Crystal, Space group, Method, Result
MgCoGe2O6, P21/c, r2SCAN+U shifted to the HSE06 gap, static refractive index n(0) 1.82; optical dielectric constant 3.30; n(589 nm) 1.85; long-wavelength refractive-index anisotropy 0.025; birefringence (λ = 589 nm) 0.026; ν_d 37
Na2Pd3S4, Fddd, r2SCAN shifted to the HSE06 gap, static refractive index n(0) 2.81; optical dielectric constant 7.91; n(589 nm) 3.67; long-wavelength refractive-index anisotropy 0.123; birefringence (λ = 589 nm) 1.095; direct absorption edge (α = 1 μm⁻¹) 2.02 eV
VK3S4, Pnma, r2SCAN+rVV10 shifted to the HSE06 gap, static refractive index n(0) 2.17; optical dielectric constant 4.71; n(589 nm) 2.39; long-wavelength refractive-index anisotropy 0.038; birefringence (λ = 589 nm) 0.056; direct absorption edge (α = 1 μm⁻¹) 2.79 eV
PtTb7I12, R-3, r2SCAN+rVV10 shifted to the HSE06 gap, static refractive index n(0) 3.04; optical dielectric constant 9.22; n(589 nm) 2.18; long-wavelength refractive-index anisotropy 0.443; birefringence (λ = 589 nm) 0.054; direct absorption edge (α = 1 μm⁻¹) 0.60 eV